{"formula": "monoclinic HfO₂", "sg": "No. 14", "case": "Coᵢ defect, μ_tot(q = 0) = 1 μB, μ_tot(q = -1) = 0 μB", "xc": "HSE06 hybrid DFT", "remark": "a lower electronic state was found; the host also self-traps holes; such values missed their lab check", "emission width at 0 K (hole capture at charge -1) [eV]": 0.48}
{"formula": "wurtzite GaN", "sg": "P63mc", "case": "Rh on Ga's site, net spin 2 μB at charge 0 and 3 μB at charge -1", "xc": "HSE06 hybrid DFT", "remark": "such values missed their lab check", "emission width at 0 K (hole capture at charge -1) [eV]": 0.42}
{"formula": "alpha-quartz SiO2", "sg": "P3221", "case": "Te on O's site, net spin 1 μB at charge +3 and 2 μB at charge +2", "xc": "HISS", "remark": "it has rearranged away from the named sites; an unsure charge correction; such values missed their lab check", "emission width at 0 K (electron capture at charge +3) [eV]": 0.67}
{"formula": "4H-SiC", "sg": "P63mc", "case": "vacancy of C, on the quasi-cubic site of C, net spin 1 μB at charge -1 and 0 μB at charge -2", "xc": "r2SCAN meta-GGA", "remark": "one charge is never the lowest (negative U); this level is far from its measurements; such values missed their lab check", "emission width at 0 K (hole capture at charge -2) [eV]": 0.35}
{"formula": "beta-Si3N4", "sg": "P63/m", "case": "Os on Si's site, net spin 1 μB at charge -5 and 0 μB at charge -6", "xc": "r2SCAN meta-GGA", "remark": "an unsure charge correction; such values missed their lab check", "emission width at 0 K (hole capture at charge -6) [eV]": 0.50}
{"formula": "diamond-cubic Ge", "sg": "Fd-3m", "case": "Pt on Ge's site, net spin 1 μB at charge +1 and 0 μB at charge 0", "xc": "DD-r2SCAN", "remark": "the spin is unsure; such values missed their lab check", "emission width at 0 K (electron capture at charge +1) [eV]": 0.05}
{"formula": "Si-I", "case": "(Feᵢ + Hᵢ) complex, spin magnetic moments of 2 and 3 μB in charge states +1 and 0, respectively, metastable in charge state +1", "xc": "r2SCAN meta-GGA", "remark": "the spin is unsure; such values missed their lab check", "emission width at 0 K (electron capture at charge +1) [eV]": 0.10}
{"formula": "monoclinic ZrO₂", "sg": "No. 14", "case": "Ru_Zr defect, μ_tot(q = -2) = 0 μB, μ_tot(q = -3) = 1 μB", "xc": "DD-r2SCAN", "remark": "a lower electronic state was found; one charge is never the lowest (negative U); one vibration describes it poorly; the host also self-traps holes; such values missed their lab check", "emission width at 0 K (hole capture at charge -3) [eV]": 0.45}